DFT results

[r2SCAN+rVV10] Ir2S3 [Pbcn], Co substituting for Ir, 1 in 16: substitution energy E_sub = 0.11 eV
[DFT-PBEsol] ordered Ge0.6Si0.4 [No. 15], Ga-on-Ge substitution (site 1 of 3), 1 in 18: substitution energy E_sub = 0.38 eV
[DFT-r2SCAN] delta-Pd2Al3, Ca-on-Pd substitution, 1 in 18: substitution energy E_sub = 3.87 eV
[DFT-r2SCAN] HfTi2GeO8 [Cm], Zr substituting for Ti (5-fold site), 1 in 6: substitution energy E_sub = -0.93 eV